1. (Mg, Ta) co-doped anatase TiO2 (1 Mg_Ti + 2 Ta_Ti in 8 f.u.), lowest arrangement found, stress-free, space group Cm, the ideal anatase cell's axes a ≤ b: PBEsol on r2SCAN+rVV10 geometries (remark: not checked against measurements) mean Ta Born charge Z* parallel to a 6.45 e, average Born dynamical charge of Ta along b 6.51 e, average c-axis Born charge of tantalum 6.69 e, mean Ti Born charge Z* parallel to a 6.61 e, average Born dynamical charge of Ti along b 6.57 e, average c-axis Born charge of titanium 5.29 e